Calculations on P bound to the N vacancy in dititanium nitride (P4₂/mnm) (P next to 6 Ti) with r2SCAN yield a shortest P-Ti distance of 2.25 Å and a distance of P from the nearest ideal N site (a vacated one) of 0.00 Å.